DFT results

With LAK on r2SCAN geometries, we obtain for a Zn atom (bonded to 4 O; 3.93 Å from the defect) at an O vacancy (charge +2; the missing O was bonded to 1 Ga and 2 Zn; nearest metals Ga at 2.3 Å, Zn at 2.4 Å, Zn at 2.9 Å, Ga at 2.9 Å and Ga at 3.1 Å) in amorphous Ga-Zn-O with Ga:Zn = 1:1 (remark: such values missed their lab check; a learned potential made the glass) a ⁶⁷Zn quadrupolar coupling constant C_Q of -31.0 MHz.
Calculations on V_O + N near the interface of a-HfO2 on a-In3GaZn2O8 (within non-crystalline HfO2, 0.1 Å from interface no. 1) with TASK (remark: one site in one model; shallow levels aren't counted; includes a wider rearrangement of the stack; a more oxidized form may be more stable) yield an equilibrium charge state for E_F = E_VBM of a-In3GaZn2O8 of 5 e.
Calculations on a Zn atom (bonded to 4 O; 3.80 Å from the defect) at an O vacancy (charge +2; the missing O was bonded to 2 In and 1 Zn; nearest metals In at 1.7 Å, In at 2.4 Å, Zn at 2.8 Å, Ga at 3.1 Å and Zn at 3.5 Å) in amorphous 2:1:2 indium-gallium-zinc oxide with r2SCAN (remark: such values missed their lab check; a learned potential made the glass) yield a ⁶⁷Zn quadrupolar coupling constant C_Q of -17.2 MHz and a η (EFG) of 0.36.
With rev-vdW-DF2, we obtain for the reaction SiH3Cl* → SiH3* + Cl* on Ni/Si-terminated NiSi(111) precovered with 1.9 (EtCp) per nm² (1.54 nm² cell) (remark: this method missed its lab check on clean surfaces' barriers) an activation barrier for the back reaction starting from separately adsorbed products of 1.38 eV and an E_TS − E(gas-phase reactant) of -0.38 eV.